compound  space group  case  theory  Ead (intact CH4, r2SCAN) [eV]
Ga1 Ge1 Hf1(131)  Cmcm, No. 63  -  DFT (r2SCAN)  -0.22
TiTa2B2  P4/mbm  (201) surface  DFT (r2SCAN)  -0.18
monoclinic Ga2S3(010)  -  -  DFT (r2SCAN)  -0.12
Pb1 Se2(001)  I4/mcm, No. 140  -  DFT (r2SCAN)  -0.08
As1 In1 S1(100)  P21/m, No. 11  -  DFT (r2SCAN)  -0.05
Ni6 Sn1 Y12(110)  Im-3, No. 204  -  DFT (r2SCAN)  -0.20
Ge2 Ni1 Sr1(110)  Cmcm, No. 63  -  DFT (r2SCAN)  -0.17
Dy2 Pd1 Zn16(0001)  R3m, No. 160  -  DFT (r2SCAN)  -0.18
zinc-blende ZnS(110)  -  -  DFT (r2SCAN)  -0.10
Pd2 Te2 Y5(100)  Cmce, No. 64  -  DFT (r2SCAN)  -0.12
Fe1 O6 Sr4(11-20)  R-3c, No. 167  -  DFT (r2SCAN)  -0.17
Ca1 N3 Ti2(010)  Immm, No. 71  -  DFT (r2SCAN)  -0.15
Ge6 Ni4 Sc5(011)  Immm, No. 71  -  DFT (r2SCAN)  -0.19
alpha-V2O5(001)  Pmmn, No. 59  -  DFT (r2SCAN)  -0.07
Cd4 Sn2 Sr1(041)  Cmmm, No. 65  -  DFT (r2SCAN)  -0.15
chalcopyrite AgInS2(110)  -  -  DFT (r2SCAN)  -0.14
Nd2 S1 Si1(001)  I41/amd, No. 141  -  DFT (r2SCAN)  -0.15
Sc2Pt3Si5  Cmc21  (010) surface  DFT (r2SCAN)  -0.06
wurtzite-stannite Cu2CdGeS4  Pmn21  (210) surface  DFT (r2SCAN)  -0.17
L21 Cu2HfAl(110)  -  -  DFT (r2SCAN)  -0.28
ordered BeTe0.75Se0.25(102)  I-42m, No. 121  -  DFT (r2SCAN)  -0.07
Pd3 Sc2 Sn1(11-20)  P-3m1, No. 164  -  DFT (r2SCAN)  -0.19
Cu5 Mn1(001)  C2/m, No. 12  -  DFT (r2SCAN)  -0.07
La4Pt3Ga  Pmm2  (001) surface  DFT (r2SCAN)  -0.15